{"formula": "CoGe2", "sg": "Fm-3m", "xc": "PBEsol", "average DOS within approximately ±0.2 eV of the Fermi level [states/eV per atom]": 0.453, "mean carrier speed at the Fermi energy [10⁵ m/s]": 6.008, "intraband plasma frequency ωp (isotropic average) [eV]": 5.717, "(ρλ)_avg over directions [10⁻¹⁶ Ω m²]": 9.927, "relative total energy (I4/mcm phase taken as zero) [meV atom⁻¹]": 6.33}
{"formula": "monoclinic Y2SnTe4", "sg": "C2/m", "xc": "LDA", "theoretical min. direct gap [eV]": 0.795}
{"formula": "monoclinic Li2Mg2InGaO6", "sg": "C2", "xc": "PBEsol", "theoretical VBM–CBM gap [eV]": 2.91}
{"formula": "monoclinic Y2Fe2CSi2", "sg": "C2/m", "case": "pressurized to 4.5 GPa", "xc": "LDA", "average DOS within approximately ±0.2 eV of the Fermi level [states/eV per atom]": 0.459}
{"formula": "CuAgMnSbS4", "sg": "I-4", "xc": "HSE06", "theoretical VBM–CBM gap [eV]": 0.00}
{"formula": "orthorhombic MnFeInGa", "sg": "Pmmm", "xc": "PBEsol", "lowest Γ-point phonon frequency excluding acoustic modes (imaginary reported as negative) [1/cm]": 111.8}
{"formula": "orthorhombic MgZnO2", "sg": "Pmn21", "case": "+1.6% (001) biaxial strain", "xc": "optPBE-vdW", "V/N [Å^3/atom]": 13.0}
{"formula": "rhombohedral ScInN2", "sg": "R-3m", "xc": "optB88-vdW", "hole eff. mass (directional harmonic avg.) [mₑ]": 0.427}
{"formula": "trigonal TiTaSi3C5", "sg": "P3m1", "xc": "r2SCAN", "remark": "without LO-TO splitting", "highest-frequency Γ mode without LO–TO splitting [1/cm]": 808}
{"formula": "rhombohedral Ge4SF6", "sg": "R3", "case": "pressurized to 6 GPa", "xc": "HSE06+D3(BJ)", "remark": "doubtful: it relaxed to a cell whose proportions differ from the given one's by over 8%", "V/N [Å^3/atom]": 14.7}
{"formula": "tetragonal Sc2MnNiAu8", "sg": "I4/mmm", "xc": "LDA (VWN)", "magnetization M [μB per atom]": 0.31}
{"formula": "SrMg2TeO6", "sg": "R-3", "xc": "PBEsol", "remark": "doubtful: two programs disagree under PBEsol", "birefringence Δn (ne − no)": 0.065}